The N_{O}–Si_{Y} complex in bixbyite Y2O3 (charge -1, spin 1/2, on the Y site with 6 O at a mean 2.28 Å, about C1 symmetry, nucleus: O with 4 Y at 2.21 to 2.30 Å, 4.17 Å from the atom with the most spin) was studied in HSE06 (remark: this charge is never the stable one), where its smallest-magnitude principal value of the ¹⁷O hyperfine tensor equals -11.1 MHz, its ¹⁷O HFC principal value Aii (second largest in magnitude) equals -11.5 MHz, its principal component of A(¹⁷O) with the largest absolute value equals -18.9 MHz and its core-polarisation term of the isotropic ¹⁷O HFCC equals 1.48 MHz.
The B_{Mg}–Na_{Mg} complex in MgO (charge -1, spin 1/2, about Cs symmetry, nucleus: O with 5 Mg at 1.95 to 2.05 Å, 2.75 Å from the atom with the most spin, mean of 2 alike) was studied in HSE06, where its smallest-magnitude principal value of the ¹⁷O hyperfine tensor equals -41.3 MHz, its ¹⁷O HFC principal value Aii (second largest in magnitude) equals -41.3 MHz, its principal component of A(¹⁷O) with the largest absolute value equals -55.2 MHz and its core-polarisation term of the isotropic ¹⁷O HFCC equals 2.87 MHz.
Within HSE06, Ga on Al's site next to La on Al's site in α-Al2O3 (R-3c) (charge -1, spin 1/2, about C1 symmetry, nucleus: O with 3 Al at 1.84 to 1.97 Å, 2.28 Å from the atom with the most spin) (remark: this charge is never the stable one) is found to have a smallest-magnitude principal value of the ¹⁷O hyperfine tensor of -42.0 MHz, a ¹⁷O HFC principal value Aii (second largest in magnitude) of -42.1 MHz, a principal component of A(¹⁷O) with the largest absolute value of -57.2 MHz and a core-polarisation term of the isotropic ¹⁷O HFCC of 3.21 MHz.
Within HSE06, the Mo_{Ge} defect in rutile GeO2 (P42/mnm, no. 136) (charge 0, spin 1, about D2h symmetry, nucleus: O with 3 Ge at 1.88 to 1.91 Å, 3.93 Å from the atom with the most spin, mean of 8 alike) is found to have a smallest-magnitude principal value of the ¹⁷O hyperfine tensor of -0.66 MHz, a ¹⁷O HFC principal value Aii (second largest in magnitude) of -0.73 MHz, a principal component of A(¹⁷O) with the largest absolute value of -1.35 MHz and a core-polarisation term of the isotropic ¹⁷O HFCC of 0.06 MHz.
The C_{O}–F_{O} complex in ferroelectric orthorhombic HfO2 (charge 0, spin 1/2, on the O site with 3 Hf at a mean 2.10 Å and the O site with 4 Hf at a mean 2.18 Å, about C1 symmetry, nucleus: O with 3 Hf at 2.07 to 2.12 Å, 4.27 Å from the atom with the most spin) was studied in HSE06 (remark: this charge is never the stable one; the electron may be partly the host's own), where its smallest-magnitude principal value of the ¹⁷O hyperfine tensor equals -7.96 MHz, its ¹⁷O HFC principal value Aii (second largest in magnitude) equals -7.99 MHz, its principal component of A(¹⁷O) with the largest absolute value equals -17.2 MHz and its core-polarisation term of the isotropic ¹⁷O HFCC equals 2.40 MHz.
Ag on Zr's site in monoclinic ZrO2 (P21/c) (charge +2, spin 1/2, about C1 symmetry, nucleus: O with 1 Ag at 2.10 Å and 3 Zr at 2.24 to 2.57 Å, 2.57 Å from the atom with the most spin) was studied in HSE06 (remark: a lower, rearranged state exists), where its smallest-magnitude principal value of the ¹⁷O hyperfine tensor equals -0.74 MHz, its ¹⁷O HFC principal value Aii (second largest in magnitude) equals -6.58 MHz, its principal component of A(¹⁷O) with the largest absolute value equals -35.2 MHz and its core-polarisation term of the isotropic ¹⁷O HFCC equals 11.2 MHz.
Within HSE06, the La_{Zr}–Y_{Hf} complex in HfZrO4 (Pc, no. 7) (polar orthorhombic phase, Hf and Zr in alternate (001) planes, charge -1, spin 1/2, about C1 symmetry, nucleus: O with 1 Zr at 2.10 Å, 2 Hf at 2.12 to 2.28 Å and 1 La at 2.45 Å, 4.7 Å from the atom with the most spin) (remark: this charge is never the stable one) is found to have a smallest-magnitude principal value of the ¹⁷O hyperfine tensor of -0.54 MHz, a ¹⁷O HFC principal value Aii (second largest in magnitude) of -0.55 MHz, a principal component of A(¹⁷O) with the largest absolute value of -8.18 MHz and a core-polarisation term of the isotropic ¹⁷O HFCC of 2.12 MHz.
Within HSE06, the Al_{Ga}–Ti_{Ga} complex in β-Ga2O3 (C2/m, no. 12) (charge 0, spin 1/2, on the Ga site with 6 O at a mean 2.00 Å and the Ga site with 6 O at a mean 2.00 Å, about C1 symmetry, nucleus: O with 2 Ga at 1.82 to 1.93 Å and 1 Ti at 2.01 Å, 2.01 Å from the atom with the most spin) is found to have a smallest-magnitude principal value of the ¹⁷O hyperfine tensor of 0.89 MHz, a ¹⁷O HFC principal value Aii (second largest in magnitude) of 6.65 MHz, a principal component of A(¹⁷O) with the largest absolute value of 8.16 MHz and a core-polarisation term of the isotropic ¹⁷O HFCC of -0.26 MHz.
The Ca_{Sn} defect in tetragonal rutile SnO2 (charge -1, spin 1/2, about Cs symmetry, nucleus: O with 3 Sn at 2.07 to 2.10 Å, 2.84 Å from the atom with the most spin, mean of 2 alike) was studied in HSE06, where its smallest-magnitude principal value of the ¹⁷O hyperfine tensor equals 1.48 MHz, its ¹⁷O HFC principal value Aii (second largest in magnitude) equals 1.74 MHz, its principal component of A(¹⁷O) with the largest absolute value equals -10.9 MHz and its core-polarisation term of the isotropic ¹⁷O HFCC equals 3.19 MHz.
Within HSE06, the La_{Hf}–V_{O} complex in zircon-type HfSiO4 (charge 0, spin 1/2, about Cs symmetry, nucleus: O with 1 Si at 1.61 Å, 1 Hf at 2.16 Å and 1 La at 2.31 Å, 5.65 Å from the atom with the most spin) (remark: this charge is never the stable one) is found to have a smallest-magnitude principal value of the ¹⁷O hyperfine tensor of -5.71 MHz, a ¹⁷O HFC principal value Aii (second largest in magnitude) of -5.74 MHz, a principal component of A(¹⁷O) with the largest absolute value of -8.08 MHz and a core-polarisation term of the isotropic ¹⁷O HFCC of 0.48 MHz.
The Ni_{Zn} defect in ZnO (charge 0, spin 1, about Cs symmetry, nucleus: O with 4 Zn at 1.97 to 1.98 Å, 4.95 Å from the atom with the most spin) was studied in HSE06, where its smallest-magnitude principal value of the ¹⁷O hyperfine tensor equals -0.52 MHz, its ¹⁷O HFC principal value Aii (second largest in magnitude) equals -0.52 MHz, its principal component of A(¹⁷O) with the largest absolute value equals -1.13 MHz and its core-polarisation term of the isotropic ¹⁷O HFCC equals 0.10 MHz.
Within HSE06, the Mg_{In}–Mg_{In} complex in bixbyite In2O3 (Ia-3, no. 206) (charge -1, spin 1/2, on the In site with 6 O at a mean 2.18 Å and the In site with 6 O at a mean 2.19 Å, about C1 symmetry, nucleus: O with 3 In at 2.14 to 2.20 Å and 1 Mg at 2.18 Å, 2.8 Å from the atom with the most spin) (remark: this charge is never the stable one) is found to have a smallest-magnitude principal value of the ¹⁷O hyperfine tensor of 2.30 MHz, a ¹⁷O HFC principal value Aii (second largest in magnitude) of 2.55 MHz, a principal component of A(¹⁷O) with the largest absolute value of -18.9 MHz and a core-polarisation term of the isotropic ¹⁷O HFCC of 5.86 MHz.
The Ga_{Si}–Ge_{Si} complex in quartz (SiO2) (P3221, no. 154) (charge +1, spin 1, about C1 symmetry, nucleus: O with 2 Si at 1.59 to 1.64 Å, 4.88 Å from the atom with the most spin) was studied in HSE06, where its smallest-magnitude principal value of the ¹⁷O hyperfine tensor equals 4.79 MHz, its ¹⁷O HFC principal value Aii (second largest in magnitude) equals 4.94 MHz, its principal component of A(¹⁷O) with the largest absolute value equals -14.6 MHz and its core-polarisation term of the isotropic ¹⁷O HFCC equals 5.34 MHz.
Within HSE06, the Cu_{La} defect in hexagonal La2O3 (charge -1, spin 1/2, about Cs symmetry, nucleus: O with 1 Cu at 2.12 Å and 5 La at 2.63 to 2.94 Å, 2.12 Å from the atom with the most spin) is found to have a smallest-magnitude principal value of the ¹⁷O hyperfine tensor of -20.5 MHz, a ¹⁷O HFC principal value Aii (second largest in magnitude) of -20.7 MHz, a principal component of A(¹⁷O) with the largest absolute value of -71.7 MHz and a core-polarisation term of the isotropic ¹⁷O HFCC of 14.4 MHz.
Within HSE06, O on N's site next to Zr on Al's site in wurtzite AlN (P63mc) (charge 0, spin 1, about Cs symmetry, nucleus: O with 3 Al at 1.82 to 1.97 Å and 1 Zr at 2.21 Å, part of the defect, 2.21 Å from the atom with the most spin) (remark: the ground state is unsure) is found to have a smallest-magnitude principal value of the ¹⁷O hyperfine tensor of -11.4 MHz, a ¹⁷O HFC principal value Aii (second largest in magnitude) of -15.6 MHz, a principal component of A(¹⁷O) with the largest absolute value of -24.9 MHz and a core-polarisation term of the isotropic ¹⁷O HFCC of 3.16 MHz.
Within HSE06, the Ni_{Ti} defect in rutile TiO2 (charge +2, spin 1, about Cs symmetry, nucleus: O with 1 Ni at 1.87 Å and 2 Ti at 1.92 to 2.09 Å, 2.62 Å from the atom with the most spin) (remark: a lower, rearranged state exists; the ground state is unsure) is found to have a smallest-magnitude principal value of the ¹⁷O hyperfine tensor of -1.17 MHz, a ¹⁷O HFC principal value Aii (second largest in magnitude) of -5.61 MHz, a principal component of A(¹⁷O) with the largest absolute value of -10.5 MHz and a core-polarisation term of the isotropic ¹⁷O HFCC of 3.25 MHz.